First-principles data

Compound & Symmetry & Functional & Largest atomic moment [μB] & Magnetisation [T] \\
\hline
KFe$_2$S$_2$ & I4/mmm & r²SCAN+rVV10 & 2.95 & 0.00 \\